Formula  Symmetry  System  Method  Remark  Result
Nb2Cr3Al  R-3m, no. 166  point defect V(Nb)^0, 24 atoms/cell  r2SCAN meta-GGA  -  electronic DOS in a window of about ±0.4 eV centered on the Fermi energy 0.755 states/eV per atom
La2Pt6PdB  R-3m  -  rev-vdW-DF2  -  electronic DOS in a window of about ±0.4 eV centered on the Fermi energy 0.548 states/eV per atom
CaLa2SbN  P4/mmm  neutral O interstitial, 30-atom cell  HSEsol  -  electronic DOS in a window of about ±0.4 eV centered on the Fermi energy 0.491 states/eV per atom
Hf5IrGa2  Fmmm, no. 69  point defect Zr(Hf) (6-fold site), 1/20 substitution  HSE06 hybrid DFT  -  electronic DOS in a window of about ±0.4 eV centered on the Fermi energy 0.794 states/eV per atom
ScMnPt2  P4/mmm, no. 123  point defect Fe(Mn), 1/8 substitution  DFT (PBEsol)  -  electronic DOS in a window of about ±0.4 eV centered on the Fermi energy 0.507 states/eV per atom; spin polarisation in the vicinity of the Fermi level -72.96 %; cell spin magnetic moment 29.96 μB; highest spin moment of any atom 3.738 μB
La3InGe  Fmmm  Si substituting for In, 1 in 6  DFT (PBEsol)  -  electronic DOS in a window of about ±0.4 eV centered on the Fermi energy 0.873 states/eV per atom
Zr6RuSn2  P-62m, no. 189  -  DFT (PBEsol)  -  electronic DOS in a window of about ±0.4 eV centered on the Fermi energy 0.990 states/eV per atom
NbNiB2  Pnma, no. 62  point defect Al(Ni), doped with 12.5% aluminum  r2SCAN meta-GGA  -  electronic DOS in a window of about ±0.4 eV centered on the Fermi energy 0.347 states/eV per atom
YCuZn  P31m, no. 157  point defect Al(Zn), 1/9 substitution  HSE06 hybrid DFT  -  electronic DOS in a window of about ±0.4 eV centered on the Fermi energy 0.567 states/eV per atom
SrLaAuGe  F-43m, no. 216  point defect V(La)^0, 32 atoms/cell  optPBE-vdW  -  electronic DOS in a window of about ±0.4 eV centered on the Fermi energy 0.500 states/eV per atom
CrPd9Cu2  P4/mmm, no. 123  point defect Pd(Cr)^0, 48 atoms/cell  BEEF-vdW  not the ground state  electronic DOS in a window of about ±0.4 eV centered on the Fermi energy 1.108 states/eV per atom; spin polarisation in the vicinity of the Fermi level 17.75 %; highest spin moment of any atom 2.945 μB
Co3Ni  P6_3/mmc, no. 194  point defect V(Co)^0, 24 atoms/cell  vdW-DF-cx  -  electronic DOS in a window of about ±0.4 eV centered on the Fermi energy 0.991 states/eV per atom; spin polarisation in the vicinity of the Fermi level -55.23 %; cell spin magnetic moment 31.35 μB; highest spin moment of any atom 1.659 μB
InGa3N3As  Cm  C substituting for N (next to 3 Ga and 1 In), 1 in 12  DFT (PBEsol)  -  electronic DOS in a window of about ±0.4 eV centered on the Fermi energy 0.096 states/eV per atom
Mg7Au  Fm-3m  neutral Au-on-Mg antisite (next to 2 Au and 10 Mg), 64-atom cell  DFT (PBEsol)  doubtful  electronic DOS in a window of about ±0.4 eV centered on the Fermi energy 0.478 states/eV per atom
rock-salt zirconium nitride  Fm-3m, no. 225  point defect Ru(Zr), doped with 12.5% ruthenium  HSE06 hybrid DFT  -  electronic DOS in a window of about ±0.4 eV centered on the Fermi energy 0.251 states/eV per atom
Sr2MgPd4Sb3  P-4m2, no. 115  -  optB88-vdW  -  electronic DOS in a window of about ±0.4 eV centered on the Fermi energy 0.444 states/eV per atom